Al₅P₂As₃ [Imm2, no. 44], V(As)⁰ defect (site 2 of 2), periodic cell with 30 atoms
functional: PBE+D3
remark: doubtful: the moment doesn't fit the electron count, so bands are partly filled on this k-mesh
total magnetic moment per cell: 0.894 Bohr magnetons
maximum local spin moment: 0.046 Bohr magnetons

SrI₂ [Pnma, no. 62], Te(I) defect (3-fold site), 1/16 substitution
functional: PBE
total magnetic moment per cell: 1 Bohr magnetons